DFT results

## Al₂Au₃Ti in P6₃/mmc, #194
r²SCAN results
Al quadrupolar coupling magnitude: 8.27 MHz
maximum aluminum nuclear quadrupole resonance (NQR) frequency: 2.48 MHz

## ZrHf₂As in Cmcm, #63
r²SCAN results
Zr quadrupolar coupling magnitude: 31.5 MHz
maximum zirconium nuclear quadrupole resonance (NQR) frequency: 8.68 MHz
main component Vzz of the EFG tensor at As: -4.40 ×10²¹ V/m²
EFG asymmetry parameter η at the As site: 0.67
As quadrupolar coupling magnitude: 33.1 MHz
maximum arsenic nuclear quadrupole resonance (NQR) frequency: 17.7 MHz

## barium cobalt arsenate in P-1, #2
r2SCAN+U results
Co quadrupolar coupling magnitude: 54.3 MHz
maximum cobalt nuclear quadrupole resonance (NQR) frequency: 11.5 MHz
main component Vzz of the EFG tensor at As: 4.18 ×10²¹ V/m²
EFG asymmetry parameter η at the As site: 0.04
As quadrupolar coupling magnitude: 31.4 MHz
maximum arsenic nuclear quadrupole resonance (NQR) frequency: 15.7 MHz

## InBe₂KF₈ in C2/m, #12
r²SCAN results
Be quadrupolar coupling magnitude: 0.580 MHz
maximum beryllium nuclear quadrupole resonance (NQR) frequency: 0.291 MHz
main component Vzz of the EFG tensor at In: -2.73 ×10²¹ V/m²
EFG asymmetry parameter η at the In site: 0.72
In quadrupolar coupling magnitude: 51.0 MHz
maximum indium nuclear quadrupole resonance (NQR) frequency: 8.12 MHz

## CaPd2Ga2 in I4/mmm
r²SCAN results
Ga quadrupolar coupling magnitude: 3.89 MHz
maximum gallium nuclear quadrupole resonance (NQR) frequency: 1.95 MHz

## Sr2InAlTe5 in Cmc21
r2SCAN+rVV10 results
Al quadrupolar coupling magnitude: 2.46 MHz
maximum aluminum nuclear quadrupole resonance (NQR) frequency: 0.664 MHz

## Al₂SbO₆ in P4₂/mnm, #136
r²SCAN results
Sb quadrupolar coupling magnitude: 55.8 MHz
maximum antimony nuclear quadrupole resonance (NQR) frequency: 16.1 MHz

## CoCaOS in P6₃mc, #186
r²SCAN results
Co quadrupolar coupling magnitude: 32.0 MHz
maximum cobalt nuclear quadrupole resonance (NQR) frequency: 6.75 MHz
main component Vzz of the EFG tensor at O: 3.60 ×10²¹ V/m²
EFG asymmetry parameter η at the O site: 0.07
O quadrupolar coupling magnitude: 2.23 MHz
maximum oxygen nuclear quadrupole resonance (NQR) frequency: 0.668 MHz

## Sn₂In₃CoSc₃ in P-62m, #189
r²SCAN results
Co quadrupolar coupling magnitude: 41.5 MHz
maximum cobalt nuclear quadrupole resonance (NQR) frequency: 8.90 MHz
main component Vzz of the EFG tensor at In: -13.1 ×10²¹ V/m²
EFG asymmetry parameter η at the In site: 0.13
In quadrupolar coupling magnitude: 245 MHz
maximum indium nuclear quadrupole resonance (NQR) frequency: 40.8 MHz

## Au₂Mg₄Ca in P4₂/mnm, #136
r²SCAN results
Mg quadrupolar coupling magnitude: 5.79 MHz
maximum magnesium nuclear quadrupole resonance (NQR) frequency: 1.65 MHz

## GaPdSrSi₂ in I-4m2, #119
r²SCAN results
Pd quadrupolar coupling magnitude: 77.2 MHz
maximum palladium nuclear quadrupole resonance (NQR) frequency: 23.2 MHz
main component Vzz of the EFG tensor at Ga: -4.98 ×10²¹ V/m²
EFG asymmetry parameter η at the Ga site: 0.00
Ga quadrupolar coupling magnitude: 20.6 MHz
maximum gallium nuclear quadrupole resonance (NQR) frequency: 10.3 MHz

## Y6BiSe3S2 in C2/m
r²SCAN results
S quadrupolar coupling magnitude: 1.62 MHz
maximum sulfur nuclear quadrupole resonance (NQR) frequency: 0.808 MHz

## RuNi₂Ti in P4/mmm, #123
r²SCAN results
Ni quadrupolar coupling magnitude: 8.37 MHz
maximum nickel nuclear quadrupole resonance (NQR) frequency: 4.21 MHz
main component Vzz of the EFG tensor at Ru: -6.02 ×10²¹ V/m²
EFG asymmetry parameter η at the Ru site: 0.00
Ru quadrupolar coupling magnitude: 66.9 MHz
maximum ruthenium nuclear quadrupole resonance (NQR) frequency: 20.1 MHz

## CaCu10In in Pmmm
r²SCAN results
In quadrupolar coupling magnitude: 261 MHz
maximum indium nuclear quadrupole resonance (NQR) frequency: 43.6 MHz

## RuLa₂CaO₆ in P2₁/c, #14
r²SCAN results
La quadrupolar coupling magnitude: 62.8 MHz
maximum lanthanum nuclear quadrupole resonance (NQR) frequency: 13.4 MHz
main component Vzz of the EFG tensor at Ru: 16.6 ×10²¹ V/m²
EFG asymmetry parameter η at the Ru site: 0.93
Ru quadrupolar coupling magnitude: 184 MHz
maximum ruthenium nuclear quadrupole resonance (NQR) frequency: 49.2 MHz

## C₁₈H₁₆N₁₄O₂Zn in P-1, #2
r2SCAN+rVV10 results
O quadrupolar coupling magnitude: 8.27 MHz
maximum oxygen nuclear quadrupole resonance (NQR) frequency: 2.31 MHz

## CuLuEuS₃ in Cmcm, #63
r²SCAN results
Lu quadrupolar coupling magnitude: 236 MHz
maximum lutetium nuclear quadrupole resonance (NQR) frequency: 46.8 MHz
main component Vzz of the EFG tensor at Cu: 1.26 ×10²¹ V/m²
EFG asymmetry parameter η at the Cu site: 0.69
Cu quadrupolar coupling magnitude: 6.72 MHz
maximum copper nuclear quadrupole resonance (NQR) frequency: 3.61 MHz

## RuMgLa in Cmce, #64
r²SCAN results
Mg quadrupolar coupling magnitude: 14.2 MHz
maximum magnesium nuclear quadrupole resonance (NQR) frequency: 4.09 MHz
main component Vzz of the EFG tensor at Ru: 15.2 ×10²¹ V/m²
EFG asymmetry parameter η at the Ru site: 0.34
Ru quadrupolar coupling magnitude: 169 MHz
maximum ruthenium nuclear quadrupole resonance (NQR) frequency: 49.6 MHz

## Zn₂CuIr in P4/mmm, #123
r²SCAN results
Zn quadrupolar coupling magnitude: 18.6 MHz
maximum zinc nuclear quadrupole resonance (NQR) frequency: 5.58 MHz

## V₃TiGaSe₈ in R3m, #160
r²SCAN results
Ti quadrupolar coupling magnitude: 4.87 MHz
maximum titanium nuclear quadrupole resonance (NQR) frequency: 1.04 MHz
main component Vzz of the EFG tensor at V: 3.09 ×10²¹ V/m²
EFG asymmetry parameter η at the V site: 0.24
V quadrupolar coupling magnitude: 3.88 MHz
maximum vanadium nuclear quadrupole resonance (NQR) frequency: 0.827 MHz

## Ca2InBiN in P4/mmm
r²SCAN results
In quadrupolar coupling magnitude: 293 MHz
maximum indium nuclear quadrupole resonance (NQR) frequency: 48.8 MHz
main component Vzz of the EFG tensor at Bi: -39.2 ×10²¹ V/m²
EFG asymmetry parameter η at the Bi site: 0.00
Bi quadrupolar coupling magnitude: 400 MHz
maximum bismuth nuclear quadrupole resonance (NQR) frequency: 66.7 MHz

## CuCoSe4 in P21/c
r²SCAN results
Co quadrupolar coupling magnitude: 21.7 MHz
maximum cobalt nuclear quadrupole resonance (NQR) frequency: 4.53 MHz

## TlLiRbF₅ in C2/c, #15
r²SCAN results
Li quadrupolar coupling magnitude: 0.026 MHz
maximum lithium nuclear quadrupole resonance (NQR) frequency: 0.013 MHz
main component Vzz of the EFG tensor at Tl: 10.2 ×10²¹ V/m²
EFG asymmetry parameter η at the Tl site: 0.75

## Ba2AgO2Cl in R-3m
r2SCAN+rVV10 results
Cl quadrupolar coupling magnitude: 0.149 MHz
maximum chlorine nuclear quadrupole resonance (NQR) frequency: 0.074 MHz

## Ga₂CuPd₂La in Cmmm, #65
r²SCAN results
Pd quadrupolar coupling magnitude: 59.4 MHz
maximum palladium nuclear quadrupole resonance (NQR) frequency: 15.9 MHz
main component Vzz of the EFG tensor at Cu: -0.80 ×10²¹ V/m²
EFG asymmetry parameter η at the Cu site: 0.04
Cu quadrupolar coupling magnitude: 4.26 MHz
maximum copper nuclear quadrupole resonance (NQR) frequency: 2.13 MHz

## PtBaAs₂ in P2/m, #10
r2SCAN+rVV10 results
As quadrupolar coupling magnitude: 135 MHz
maximum arsenic nuclear quadrupole resonance (NQR) frequency: 67.7 MHz

## RuFeLaSrO₆ in Pc, #7
r2SCAN+U results
La quadrupolar coupling magnitude: 51.6 MHz
maximum lanthanum nuclear quadrupole resonance (NQR) frequency: 10.7 MHz
main component Vzz of the EFG tensor at Fe: 2.69 ×10²¹ V/m²
EFG asymmetry parameter η at the Fe site: 0.14
main component Vzz of the EFG tensor at Ru: 12.3 ×10²¹ V/m²
EFG asymmetry parameter η at the Ru site: 0.17

## Al₄ZnAg₃Ba₂ in P-4m2, #115
r²SCAN results
Zn quadrupolar coupling magnitude: 3.22 MHz
maximum zinc nuclear quadrupole resonance (NQR) frequency: 0.966 MHz

## Co3N in P6322
r²SCAN results
N quadrupolar coupling magnitude: 0.208 MHz
maximum nitrogen nuclear quadrupole resonance (NQR) frequency: 0.156 MHz

## Mn(BH4)2 in I41/acd
r²SCAN results
B quadrupolar coupling magnitude: 0.392 MHz
maximum boron nuclear quadrupole resonance (NQR) frequency: 0.196 MHz

## Ir₅Ru₂Co₂ in P-1, #2
r²SCAN results
Ru quadrupolar coupling magnitude: 19.9 MHz
maximum ruthenium nuclear quadrupole resonance (NQR) frequency: 5.97 MHz

## InAu₂Mg₂ in P4/mbm, #127
r²SCAN results
In quadrupolar coupling magnitude: 223 MHz
maximum indium nuclear quadrupole resonance (NQR) frequency: 37.2 MHz